formula	space group	system	theory	remark	result
tetragonal SrCuO2	-	Ca replacing Sr, 1 in 8	optB88-vdW	-	electronic density of states near the Fermi level (within about 0.4 eV) 0.202 states/eV per atom
Sc2GeTe	R-3m	neutral O interstitial defect, 28-atom cell	DFT-LDA	-	electronic density of states near the Fermi level (within about 0.4 eV) 0.263 states/eV per atom
La3CuN3	P4/mmm	neutral N vacancy (next to 1 Cu), 28-atom cell, from the pure elements	HSE	doubtful: it includes the strain energy of another functional's geometry	defect formation enthalpy ΔHf 2.7 eV
NaCNS	Pnma	(110) surface, 9.6 Å film	r²SCAN+D3(BJ)	-	conduction band minimum below the vacuum level 1.6 eV
ordered HfTa0.5Nb0.5C2	I4/mmm	-	HISS	-	electronic density of states near the Fermi level (within about 0.4 eV) 0.207 states/eV per atom
ordered In2S1.5Se1.5	C2	P replacing Se (site 2 of 2), 1 in 9	GGA-PBEsol	-	electronic density of states near the Fermi level (within about 0.4 eV) 0.413 states/eV per atom
KGaSe2	C2/c	As replacing Se, 1 in 16	SCAN+rVV10	-	net magnetic moment of the simulation cell (spin only) 1 μB; maximum spin magnetic moment on a single atom 0.353 μB
MgMo4Ir5	P4/mmm	(101) surface, 11.0 Å film	DFT-LDA	doubtful: it includes the strain energy of another functional's geometry	specific surface energy 3.5 J/m²
Sr3BSbO3	P6_3/mmc	Sn replacing Sb, 1 in 6	HSE	-	calculated width of the largest electronic gap close to EF 1.642 eV; calculated energy gap between occupied and unoccupied states 0.547 eV; net magnetic moment of the simulation cell (spin only) 1 μB; maximum spin magnetic moment on a single atom 0.275 μB
Zn2CdTe3	Cmc2_1	-	GW (G₀W₀@r²SCAN)	-	calculated width of the largest electronic gap close to EF 2.092 eV; calculated energy gap between occupied and unoccupied states 2.092 eV
Ca2BiSb	R3m	(11-20) surface, 9.8 Å film	PET-OMat-S (machine-learned potential)	-	specific surface energy 0.6 J/m²
ordered Hf0.5Zr0.5O2	Pmn2_1	-	HSE	-	median ħω of optical transitions 9.837 eV